Computed values

[r2SCANh] chalcopyrite zinc germanium phosphide [I-42d, #122], phosphorus-site bromine, 1-in-16 replacement: calculated HOMO-LUMO energy gap ΔEHL = 0.827 eV
[GFN1-xTB (tight binding)] Ge₃Si₇ [I-4m2, #119], neutral silicon-site vacancy (site 1 of 4), 50 atoms per supercell: calculated HOMO-LUMO energy gap ΔEHL = 0.000 eV
[rVV10] PbCdSn₂Se₄ [Pm, #6], neutral tin-site vacancy (site 2 of 2), 32 atoms per supercell: calculated HOMO-LUMO energy gap ΔEHL = 0.000 eV
[DFT (LDA)] In₄P₃Sb [P1, #1] (remark: doubtful: the k-points may have missed a band edge, or a crossing of bands): calculated HOMO-LUMO energy gap ΔEHL = 0.150 eV
[DFT-PBEsol] Sr3VSi2O8 [P-3m1], Sn substituting for Si, 1 in 6: calculated HOMO-LUMO energy gap ΔEHL = 0.241 eV
[DFT-r2SCAN] CrRuFeGe [R3m, #160], neutral iron antisite on the chromium site, 32 atoms per supercell (remark: doubtful: the moment doesn't fit the electron count, so bands are partly filled on this k-mesh): calculated HOMO-LUMO energy gap ΔEHL = 0.000 eV
[DFT-HSE06] Hg7Se3Te4 [Cm]: calculated HOMO-LUMO energy gap ΔEHL = 0.068 eV
[DFT-PBEsol] InGa₅PAs₅ [Pm, #6], gallium-site cadmium (site 4 of 5), 1-in-10 replacement: calculated HOMO-LUMO energy gap ΔEHL = 0.000 eV
[PBEsol+D3(BJ)] Se₂S [P2₁, #4], selenium-site antimony (site 2 of 2), 1-in-24 replacement: calculated HOMO-LUMO energy gap ΔEHL = 0.280 eV
[DD-PBE0] In₃Al₃PAs₅ [Pm, #6], aluminum-site silicon (next to 3 As and 1 P), 1-in-6 replacement: calculated HOMO-LUMO energy gap ΔEHL = 0.000 eV
[DFT-r2SCAN] MgHg₂Te₃ [P3m1, #156], tellurium-site bismuth (site 3 of 6), 1-in-18 replacement (remark: doubtful: the moment doesn't fit the electron count, so bands are partly filled on this k-mesh): calculated HOMO-LUMO energy gap ΔEHL = 0.000 eV
[r2SCAN+rVV10] Mo₂SeTe₃ [P1, #1], selenium-site chlorine (site 1 of 2), 1-in-4 replacement: calculated HOMO-LUMO energy gap ΔEHL = 0.000 eV
[DFT-HSE06] Rb2PbO3 [Pnma], In substituting for Pb, 1 in 4: calculated HOMO-LUMO energy gap ΔEHL = 1.422 eV, M_tot per cell = 1 μB, maximum local spin moment = 0.877 μB
[AM05] In4Al2P3As3 [P3m1], Pb substituting for Al (site 1 of 2), 1 in 8 (remark: doubtful: the moment doesn't fit the electron count, so bands are partly filled on this k-mesh): calculated HOMO-LUMO energy gap ΔEHL = 0.000 eV
[DFT-HSE06] CrVO4-type PVO4 [Cmcm], neutral P vacancy, 36-atom cell (remark: not the ground state): calculated HOMO-LUMO energy gap ΔEHL = 0.515 eV, M_tot per cell = 7 μB, maximum local spin moment = 1.284 μB
[DFT-r2SCAN] In₄PAs₂Sb [P1, #1]: calculated HOMO-LUMO energy gap ΔEHL = 0.000 eV
[DFT-PBEsol] In3P2As [P63mc], neutral P vacancy (site 1 of 2), 36-atom cell: calculated HOMO-LUMO energy gap ΔEHL = 0.000 eV
[r2SCANh] PbVAsO₆ [P312, #149], neutral oxygen-site vacancy, 27 atoms per supercell: calculated HOMO-LUMO energy gap ΔEHL = 1.376 eV, M_tot per cell = 2 μB, maximum local spin moment = 0.978 μB
[TASK] Mg₃WN₃ [Cmcm, #63], nitrogen-site oxygen (site 1 of 2), O doping level: 8.33%: calculated HOMO-LUMO energy gap ΔEHL = 0.000 eV
[DD-RSH-CAM] β-Y2Si2O7 [C2/m], Ag substituting for Y, 16.7% Ag: calculated HOMO-LUMO energy gap ΔEHL = 4.386 eV, M_tot per cell = 2 μB, maximum local spin moment = 0.990 μB
[DFT-PBEsol] In₃GaN₄ [I-42m, #121]: calculated HOMO-LUMO energy gap ΔEHL = 0.000 eV
[DD-r2SCANH] Mg₂Cd₃S₃Se₂ [Cm, #8], sulfur-site phosphorus (next to 1 Cd and 3 Mg), 1-in-9 replacement: calculated HOMO-LUMO energy gap ΔEHL = 1.210 eV, M_tot per cell = 1 μB, maximum local spin moment = 0.478 μB
[DFT-r2SCAN] In3Ga2AlAs6 [P2], Pb substituting for In (site 2 of 2), 1 in 6: calculated HOMO-LUMO energy gap ΔEHL = 0.000 eV
[DFT-r2SCAN] chalcopyrite zinc germanium arsenide [I-42d, #122], zinc-site titanium, 1-in-8 replacement: calculated HOMO-LUMO energy gap ΔEHL = 0.044 eV
[RS-DDH] MgCdZn₂Se₄ [Cm, #8], selenium-site antimony (next to 1 Cd, 1 Mg and 2 Zn), 1-in-16 replacement: calculated HOMO-LUMO energy gap ΔEHL = 1.037 eV, M_tot per cell = 1 μB, maximum local spin moment = 0.405 μB
[DFT-PBEsol] In₃Ga₄AlSb₈ [Cm, #8], neutral gallium-site vacancy (site 1 of 4), 48 atoms per supercell (remark: doubtful: the moment doesn't fit the electron count, so bands are partly filled on this k-mesh): calculated HOMO-LUMO energy gap ΔEHL = 0.000 eV
[DFT-PBEsol] Hg₄S₃Se [P3m1, #156], selenium-site chlorine (site 2 of 2), 1-in-6 replacement: calculated HOMO-LUMO energy gap ΔEHL = 0.000 eV
[SCAN+rVV10] Al6P2As3Sb [P3m1], Te substituting for As (site 3 of 3), 1 in 12: calculated HOMO-LUMO energy gap ΔEHL = 0.000 eV
[DD-r2SCANH] Y2GeO5 [C2/c], Co substituting for Ge, 1 in 4: calculated HOMO-LUMO energy gap ΔEHL = 4.795 eV, M_tot per cell = 5 μB, maximum local spin moment = 3.320 μB
[TM] Mg₃Nb₆O₁₁ [P-3m1, #164], niobium-site tungsten, 1-in-12 replacement (remark: doubtful: a missing or small moment may come from starting with too little spin, or none): calculated HOMO-LUMO energy gap ΔEHL = 0.000 eV
[TASK] Mg2CdZn3O6 [Pm], neutral Cd interstitial, 24-atom cell: calculated HOMO-LUMO energy gap ΔEHL = 1.315 eV
[DFT-PBEsol] SnSi₂ [Pm, #6], neutral tin-site vacancy (site 1 of 4), 24 atoms per supercell: calculated HOMO-LUMO energy gap ΔEHL = 0.000 eV